DFT results

tungsten carbide (W2C) (space group P-31m), Cu dissolved, chemical potentials bounded by the elemental phases or spontaneous vacancy formation, competing compounds not considered / optB86b-vdW on r2SCAN geometries (remark: the same calculation in r2SCAN missed its lab check) / equilibrium activation energy of diffusion by W vacancies, from its most stable site (W-rich): 4.29 eV / equilibrium activation energy of diffusion by W vacancies, from its most stable site (C-rich): 4.21 eV
WSi2 (space group I4/mmm), dissolved Mo, rich limits set by the pure elements or spontaneous vacancies, ignoring other compounds / RPBE on r2SCAN geometries (remark: the same calculation in r2SCAN missed its lab check; may not be converged with the cell's size; this route is in doubt) / equilibrium activation energy of diffusion by W vacancies, from its most stable site (W-rich): 9.42 eV / equilibrium activation energy of diffusion by W vacancies, from its most stable site (Si-rich): 8.51 eV
tungsten carbide (WC) (space group P-6m2), Co dissolved, chemical potentials bounded by the elemental phases or spontaneous vacancy formation, competing compounds not considered / optB86b-vdW on r2SCAN geometries (remark: the same calculation in r2SCAN missed its lab check) / equilibrium activation energy of diffusion by W vacancies, from its most stable site (W-rich): 9.69 eV / equilibrium activation energy of diffusion by C vacancies, from its most stable site (W-rich): 6.82 eV / equilibrium activation energy of diffusion by W vacancies, from its most stable site (C-rich): 9.20 eV / equilibrium activation energy of diffusion by C vacancies, from its most stable site (C-rich): 8.29 eV